DFT results

| Crystal | System | Theory | Remark | Result |
|---|---|---|---|---|
| hydrogen-passivated Si0.5Ge0.5(100)-2×1 surface with a single H bonded to every dimer atom | etch step (*GeH)(*Si)2SiH + H2O(g) → (*Si)2SiH(OH) + *GeH2 (H2O breaking the Si-Ge dimer bond), reacting Si initially bonded to H (1.49 Å), Si (2.35 Å), Si (2.36 Å) and Ge (2.46 Å), breaking the 2.46 Å bond, cell area 1.22 nm² | HSE06-D3(BJ)//r2SCAN+rVV10 with a ωB97M-V cluster correction | r2SCAN+rVV10 missed its lab check on barriers; one random arrangement of the alloy | activation barrier (from the adsorbed state) 1.22 eV; transition-state energy (relative to the separated reactants) 1.03 eV; reverse barrier 1.79 eV; overall barrier (largest rise from any state to a later one) 1.22 eV |
| H-terminated Si(100)-(2×1), one H per dimer atom | etch step (*Si)SiCl3 → *SiCl + SiCl2(g) (SiCl2 leaving; once the site has reacted with 2 HCl), 1.18 nm² surface cell | rev-vdW-DF2//r2SCAN+rVV10 | r2SCAN+rVV10 missed its lab check on barriers | activation barrier 1.43 eV; reverse barrier (from the adsorbed products) 0.20 eV; overall barrier (largest rise from any state to a later one, desorption included) 1.60 eV |
| amorphous Al2O3 surface with an OH density of 7.2 nm⁻² | reaction O-H* + Mo(PhEt)2 → O-Mo(PhEt)(PhEt·H)* (Mo(PhEt)2 = bis(ethylbenzene)molybdenum) at a full inhibitor layer of (dimethylamino)trimethylsilane (bound by SiMe3(NMe2) + H* → SiC3H9* + C2H7N; 2.7 per nm²), less one molecule per cell,, 1.11 nm² supercell | optB88-vdW//r2SCAN+rVV10 | not checked against measurements; crowded by its periodic images; one patch of a glass that a learned potential made; the slab has a lower form | activation barrier (from the adsorbed state) 1.65 eV |
| bare Ge(111), with adatoms and rest atoms (2×2) | etch step NF3(g) → F (on 1 Ge) + NF2 (near the surface, with no covalent bond to it) (NF3 breaking its N-F bond), 1.66 nm² surface cell | r2SCAN+rVV10 | not checked against measurements; the path was followed in a higher electronic state | activation barrier (from the adsorbed state) 0.37 eV; transition-state energy (relative to the separated reactants) 0.14 eV; reverse barrier 2.18 eV; overall barrier (largest rise from any state to a later one) 0.37 eV |
| clean TiN(100) surface | reaction MoO2Cl2 → MoO2Cl2* (between the inhibitors) at a full inhibitor layer of benzotriazole (bound by benzotriazole → C6H4N3* + ½ H2; 5.0 per nm²), less one molecule per cell,, 1.78 nm² supercell | r2SCAN+rVV10 | not checked against measurements; its electronic state is in doubt; the top may be a constrained point on the way into the layer | activation barrier (from the adsorbed state) 1.00 eV |
| alpha-cristobalite SiO2 (101) surface, single silanol coverage 4.9 /nm² | reaction O-Hf(C5H5)(NMe2)2* + NH2 → O-Hf(C5H5)(NMe2)(NMeCH2)* + NH3 (hydrogen abstraction by a radical; following O-H* + HfCp(NMe2)3 → O-Hf(C5H5)(NMe2)2* + HNMe2; the grafted Hf is bonded to one O of the surface), 1.63 nm² surface cell | rev-vdW-DF2//r2SCAN+rVV10 | not checked against measurements; depends on whether the radical takes a hydrogen bond | activation barrier (from the adsorbed state) -0.08 eV; transition-state energy (relative to the separated reactants) -0.29 eV; reverse barrier (from the adsorbed products) 0.84 eV; overall barrier (largest rise from any state to a later one, desorption included) 0.22 eV |
| bare Cu(111) | reaction 2 CH3S* → (CH3S)2 at a full inhibitor layer of methanethiol (bound by MeSH → CH3S* + ½ H2; 6.1 per nm²), 1.48 nm² cell | r2SCAN+rVV10 | this method missed its lab check on layers' densities and losses | activation barrier 1.85 eV; reaction energy (to the adsorbed products) 1.83 eV; reaction energy (to the separated products) 2.83 eV; desorption energy of the gaseous product 1.00 eV |
| H-free amorphous silicon oxycarbide with 9 at.% C (Si42C10O64 model) | reaction Si-C + NH3 → Si-NH2 + H-C of one molecule with one Si-C bond, Si–C 1.89 Å, one bond taken as typical, target Si linked to 3 O and 1 C, outgoing C linked to 4 Si at 107°/114°/117° to the bond | PBE0-D3(BJ) on r2SCAN+rVV10 geometries | barely checked against measurements; the glass is a bond-switching model; other bonds change too; probably about 0.2 eV too low, to judge by coupled cluster on molecules; includes the molecule's move from another atom, where it may react more easily | activation barrier (from the molecule's lowest state beside the bond) 2.84 eV |
| β-Si3N4(0001) with mixed NH2 (6.0 per nm²) and NH (6.0 per nm²) termination | reaction N-H* + Hf(OtBu)4 → N-Hf(OtBu)3* + tBuOH (first ligand exchange), 1.50 nm² surface cell | HSE06-D3(BJ)//r2SCAN+rVV10 | r2SCAN+rVV10 missed its lab check on barriers | activation barrier (from the adsorbed state) 0.89 eV; transition-state energy (relative to the separated reactants) -0.11 eV; reverse barrier (from the adsorbed products) 0.41 eV; overall barrier (largest rise from any state to a later one, desorption included) 0.89 eV |
| clean ruthenium (0001) surface | reaction CH3O3S* + H2 → MeSO3H + H* at a full inhibitor layer of methanesulfonic acid (bound by MeSO3H → CH3SO3* + ½ H2; 5.7 per nm²), 1.57 nm² supercell | r2SCAN+rVV10 | this method missed its lab check on layers' densities and losses; a higher saddle may lie on the way; the reference surface relaxed to a lower form | activation barrier (from the adsorbed state) 1.57 eV; transition-state energy (relative to the separated reactants) 0.80 eV |
| bare Rh(111) | reaction Hf(NMe2)4 → Hf(NMe2)3* + NMe2* (dissociative adsorption), 0.99 nm² cell | r2SCAN+rVV10 | this method missed its lab check on barriers; a higher saddle may lie on the way; crowded by its periodic images; r2SCAN+rVV10's magnetism here may be an artefact | activation barrier (from the adsorbed state) 0.83 eV; transition-state energy (relative to the separated reactants) -3.24 eV; reverse barrier 0.09 eV; overall barrier (largest rise from any state to a later one) 0.83 eV |
| 2×1-reconstructed clean Ge(001) | reaction BH3(g) → BH2* + H* (dissociative adsorption; BH2 goes to the Sn atom and H to the Ge atom) at the two atoms of one dimer (bare Ge and bare Sn), 2.56 nm² surface cell | RPBE//r2SCAN+rVV10 | r2SCAN+rVV10 missed its lab check on barriers; the adsorbed state is at another site | activation barrier (from the adsorbed state) 0.46 eV |